1. CsNaLaRuO$_{6}$ (space group No. 216): MACE-MPA-0 (machine-learned potential) energy of formation -1.80 eV/atom
2. NbCo3Ge2 (space group P63/mmc): GGA-PBEsol energy of formation -0.40 eV/atom
3. TiMo$_{3}$Ge$_{8}$ (space group No. 6): LDA (remark: doubtful: it includes the strain energy of another functional's geometry) energy of formation -0.27 eV/atom
4. PbGe4S3Te2 (space group I4mm): rSCAN (remark: doubtful: it includes the strain energy of another functional's geometry) energy of formation -0.16 eV/atom
5. BaLaKS$_{3}$ (space group No. 63): r²SCAN (remark: doubtful: the cell's symmetry or starting geometry may have kept it from a lower structure) energy of formation -1.99 eV/atom
6. LaScAl2O6 (space group P-3m1): MACE-MPA-0 (machine-learned potential) energy of formation -3.25 eV/atom
7. Ba$_{2}$SrInO (space group No. 123): LAK energy of formation -1.41 eV/atom
8. Ir$_{4}$As$_{4}$Te$_{3}$Se (space group No. 146): HSE energy of formation -0.66 eV/atom
9. ScMn$_{2}$Zn$_{4}$ (space group No. 139): GGA-PBEsol (remark: not the ground state) energy of formation -0.10 eV/atom
10. CdInAlSe$_{4}$ (space group No. 82): GGA-PBEsol energy of formation -0.66 eV/atom
11. AgZnSeH (space group No. 166): HSE energy of formation -0.14 eV/atom
12. K2NaLaF6 (potassium sodium lanthanum fluoride) (space group P4/mcc): MS1 energy of formation -3.24 eV/atom
13. ScAgIn$_{2}$ (space group No. 221): MACE-MPA-0 (machine-learned potential) energy of formation -0.21 eV/atom
14. Fr$_{3}$KBr$_{4}$ (space group No. 65): r²SCAN energy of formation -2.03 eV/atom
15. Pb$_{2}$CdSnS$_{4}$ (space group No. 25): SevenNet-0 (machine-learned potential) energy of formation -0.49 eV/atom
16. La$_{6}$Sb$_{3}$PSe$_{2}$ (space group No. 12): r²SCAN energy of formation -1.84 eV/atom
17. ordered W$_{0.5}$Mo$_{0.5}$Pt (space group No. 123): HSE (remark: doubtful: it includes the strain energy of another functional's geometry) energy of formation -0.24 eV/atom
18. Fe$_{2}$Ni$_{9}$Pb (space group No. 123): r2SCAN+rVV10 energy of formation -0.01 eV/atom
19. Ga$_{4}$AlAsN$_{6}$ (space group No. 146): RPA@r2SCAN energy of formation -0.42 eV/atom
20. In$_{2}$B$_{2}$Al$_{3}$As$_{7}$ (space group No. 160): r²SCAN energy of formation -0.16 eV/atom
21. Mg$_{4}$PdHg$_{2}$ (space group No. 166): WC (remark: doubtful: it includes the strain energy of another functional's geometry) energy of formation -0.39 eV/atom
22. Ir$_{2}$CoRuSi$_{2}$ (space group No. 156): HSE (remark: doubtful: it includes the strain energy of another functional's geometry) energy of formation -0.42 eV/atom
23. Y4SeO2 (space group R-3m): LDA (remark: doubtful: it includes the strain energy of another functional's geometry) energy of formation -2.32 eV/atom
24. CuGa$_{2}$AlO$_{5}$ (space group No. 156): rev-vdW-DF2 energy of formation -1.83 eV/atom
25. Hf$_{3}$Rh$_{2}$PdAl$_{3}$ (space group No. 189): GGA-PBEsol energy of formation -0.83 eV/atom
26. Mo$_{2}$TiS$_{2}$Se$_{4}$ (space group No. 164): r2SCAN+rVV10 energy of formation -0.86 eV/atom
27. Y3GaSe2 (space group Immm): GGA-PBEsol energy of formation -1.50 eV/atom
28. Pb$_{3}$HfTi$_{2}$O$_{9}$ (space group No. 6): r²SCAN energy of formation -2.67 eV/atom
29. Ti$_{3}$VCr$_{2}$N$_{2}$ (space group No. 164): N12 (remark: doubtful: it includes the strain energy of another functional's geometry) energy of formation -0.56 eV/atom
30. PbGe$_{2}$SSe$_{2}$ (space group No. 156): WC (remark: doubtful: it includes the strain energy of another functional's geometry) energy of formation -0.34 eV/atom
31. SnS (space group No. 11): TM (remark: doubtful: it includes the strain energy of another functional's geometry) energy of formation -0.56 eV/atom; vs measured: SnS (Pnma): formation enthalpy = -25 kcal/mol (298 K)
32. Fe3Zn (space group R-3m), spins ferromagnetic: r²SCAN energy of formation 0.09 eV/atom